Calculated properties

zinc blende AlN with Be on 25% of the cation sites and Zr on 25% of the cation sites, stress-free, one quasi-random Al24Be12Zr12N48 cell by HSE06 on r2SCAN+rVV10 geometries (remark: this method missed its lab check) => theoretical energy gap (counting any defect levels) 3.0 eV
layered hexagonal GaN doped with 16.7 cat% In, held flat, clamped to the wurtzite phase's (0001) plane at +1% biaxial strain, one quasi-random Ga40In8N48 cell by HSE06 on r2SCAN+rVV10 geometries (remark: this method missed its lab check) => theoretical energy gap (counting any defect levels) 2.6 eV
Pca21-phase ZrO2 with strontium on 3.12% of its cation sites, 1.56% of its O sites vacant to compensate and a further 1.56% vacant without compensation, stress-free, one quasi-random Zr31SrO62 cell by HSE06 (remark: not checked against measurements) => theoretical energy gap (counting any defect levels) 2.4 eV
Pca2₁ Hf0.5Zr0.5O2 with 3.12% Sr on cation sites, compensated by vacancies on 1.56% of O sites, (111) film at -3% biaxial strain, one quasi-random Zr16Hf15SrO63 cell, uniform polarization reversal through the tetragonal structure by HSE06 on r2SCAN+rVV10 geometries (remark: the tetragonal structure is distorted) => theoretical energy gap (at the transition state) 5.2 eV